* ordered MoSe0.5Te1.5, atomically thin sheet, uniaxial Δa/a0 = +1% at fixed transverse dimensions, with a the shortest lattice vector: HSE (remark: doubtful) ionization potential 5.49 eV
* ZrNCl, atomically thin sheet, biaxial in-plane strain ε = -2.4%: GGA-PBEsol ionization potential 6.31 eV
* Hf2TiS3Se3, sheet, on the lattice of Hf2ZrS3Se3: GGA-PBE ionization potential 5.79 eV
* PtSTe, atomically thin sheet: r²SCAN (remark: doubtful) ionization potential 3.61 eV
* ordered GeS0.5Se0.5, atomically thin sheet: HSE ionization potential 4.40 eV
* AlBAs2, atomically thin sheet: GGA-PBE ionization potential 5.10 eV
* SnPtS2Se2, atomically thin sheet, uniaxially strained in-plane by +1%, normal to a shortest lattice vector: GGA-PBEsol (remark: doubtful) ionization potential 5.40 eV
* HfZrSnS6, atomically thin sheet, biaxial in-plane strain ε = -1.2%: r²SCAN ionization potential 6.88 eV
* SnS2, atomically thin sheet: DFT-LDA ionization potential 6.88 eV
* ZrSnS2Se2, atomically thin sheet, biaxial in-plane strain ε = -3%: HSE (remark: doubtful) ionization potential 6.18 eV
* SnO, atomically thin sheet, uniaxially strained in-plane by +4%, normal to a shortest lattice vector: HSE06@PBE ionization potential 6.01 eV
* GeSb2Se2Te2, atomically thin sheet, biaxial in-plane strain ε = +2.4%: HSEsol (remark: doubtful) ionization potential 4.79 eV
* GeSe, atomically thin sheet: DFT-LDA ionization potential 4.41 eV
* ordered Ga0.5Al0.5Te, atomically thin sheet, biaxial in-plane strain ε = -1.6%: PBE0@PBE (remark: doubtful) ionization potential 6.05 eV
* MoSe2, sheet: GGA-PBE ionization potential 5.35 eV
* BiSbTe3, atomically thin sheet, biaxial in-plane strain ε = +3.2%: GGA-PBEsol ionization potential 5.34 eV
* MoS2, atomically thin sheet, biaxial in-plane strain ε = +2.4%: BLYP ionization potential 5.51 eV
* ordered ZnSe0.5Te0.5, atomically thin sheet, at the lattice parameters of Sn2SeTe: HSE (remark: doubtful: a control may not isolate what it is meant to, or may not be quite as described) ionization potential 6.05 eV
* ordered Hf0.5Zr0.25Ti0.25S2, atomically thin sheet: GGA-PBE ionization potential 6.15 eV
* GeS, sheet, -0.75% biaxial strain in its plane: HSE06@PBE ionization potential 5.42 eV
* Ga3Se2S, atomically thin sheet: r²SCAN (remark: doubtful) ionization potential 6.11 eV
* AlSe, atomically thin sheet, uniaxial strain εxx = -0.75%, x ∥ shortest lattice vector: HSE06@PBE ionization potential 5.54 eV
* ordered W0.5Mo0.5S2, atomically thin sheet: GGA-PBE ionization potential 5.73 eV
* Bi, atomically thin sheet: HSE06@PBE ionization potential 4.41 eV
* Sc2Se2Te, atomically thin sheet, biaxial in-plane strain ε = +1.2%: GGA-PBEsol ionization potential 5.71 eV
* Bi2S3, atomically thin sheet: DFT-LDA ionization potential 6.52 eV
* BO2N, atomically thin sheet, uniaxially strained in-plane by -0.5%, normal to a shortest lattice vector: GGA-PBEsol (remark: doubtful) ionization potential 7.52 eV
* ZrSn2S5Se, sheet, on the lattice of Sn2GeS5Se: GGA-PBE ionization potential 6.33 eV
* MoS3, sheet: DFT-LDA ionization potential 6.46 eV
* ZrSnS4, atomically thin sheet: HSE03 ionization potential 7.12 eV
* GeBiSbSe4, atomically thin sheet: HSE06@PBE (remark: doubtful) ionization potential 5.86 eV
* Sn2SeTe, sheet, +1% biaxial strain in its plane: GGA-PBE (remark: doubtful: the k-points may have missed a band edge, or a crossing of bands) ionization potential 4.33 eV